Simulation summary

[HSE06] tetragonal palladium indium oxide Pd2InO4 (I4_1/a), neutral hydrogen at an interstitial site (H_i), 28-atom cell, from the pure elements (remark: doubtful: it includes the strain energy of another functional's geometry): formation energy = -1.2 eV
[HSE06] tetragonal Sr-Ca-Y-Pt compound SrCa2YPt (P4/mmm), neutral vacancy on the calcium sublattice (V_Ca) (site 2 of 2), 30-atom cell, from the pure elements (remark: doubtful: it includes the strain energy of another functional's geometry): formation energy = 1.2 eV
[PET-MAD-S 1.6 (machine-learned potential)] RuRh2Ga3 (P-3m1), neutral Ru vacancy, 36-atom cell, from the pure elements: formation energy = 0.6 eV
[r²SCAN] monoclinic In3AlP2As2 (C2), neutral copper at an interstitial site (Cu_i), 32-atom cell, from the pure elements (remark: doubtful): formation energy = 1.9 eV
[r²SCAN] Na2LiRhCl6 (R3), neutral Rh-on-Na antisite (site 2 of 2), 30-atom cell, from the pure elements: formation energy = 4.2 eV
[rev-vdW-DF2] Mo4SSe5Te2 (P3m1), neutral Mo vacancy (site 3 of 4), 36-atom cell, from the pure elements (remark: doubtful): formation energy = 5.2 eV
[HSE06] monoclinic magnesium vanadium oxide Mg3VO4 (P2/c), neutral vacancy on the oxygen sublattice (v_O) (next to 4 Mg and 2 V), 32-atom cell, from the pure elements (remark: doubtful: it includes the strain energy of another functional's geometry): formation energy = 6.3 eV
[HSE06] monoclinic hafnium tantalum niobium carbide Hf3Ta4NbC8 (Cm), neutral niobium on the hafnium site (Nb_Hf) (site 2 of 3), 48-atom cell, from the pure elements (remark: doubtful: it includes the strain energy of another functional's geometry): formation energy = 0.9 eV
[r2SCAN+SOC] orthorhombic yttrium zirconium nitride YZr3N4 (Cmmm), neutral vacancy on the nitrogen sublattice (V_N) (next to 1 Y and 5 Zr), 32-atom cell, from the pure elements: formation energy = 3.8 eV
[PBEsol] trigonal palladium zinc fluoride PdZn2F6 (P-31m), neutral xenon at an interstitial site (Xe_i), 27-atom cell, from the pure elements (remark: doubtful: a missing or small moment may come from starting with too little spin, or none): formation energy = 2.5 eV
[PBEsol] hexagonal Sc-Ir compound Sc5Ir3 (P6_3/mcm), neutral vacancy on the scandium sublattice (V_Sc) (8-fold site), 32-atom cell, Ir-rich: formation energy = 0.8 eV
[PET-OMAD-S (machine-learned potential)] monoclinic Y4SiSbTe2 (P2/m), neutral vacancy on the tellurium sublattice (V_Te) (site 1 of 2), 32-atom cell, from the pure elements: formation energy = 3.9 eV
[optB86b-vdW] triclinic MgPb3S3Se (P1), neutral vacancy on the lead sublattice (V_Pb) (site 2 of 3), 32-atom cell, from the pure elements (remark: doubtful: it includes the strain energy of another functional's geometry): formation energy = 2.4 eV
[MACE-MPA-0 (machine-learned potential)] orthorhombic PdGeS (Pca2_1), neutral sulfur on the palladium site (S_Pd), 24-atom cell, from the pure elements: formation energy = 1.0 eV
[PET-OMAD-S (machine-learned potential)] monoclinic Ge7S2Se2Te3 (Cm), neutral vacancy on the selenium sublattice (V_Se) (site 2 of 2), 56-atom cell, from the pure elements: formation energy = 2.2 eV
[PBEsol] cubic TlAt (Fm-3m), neutral vacancy on the thallium sublattice (V_Tl), 32-atom cell, Tl-rich (remark: doubtful): formation energy = 1.3 eV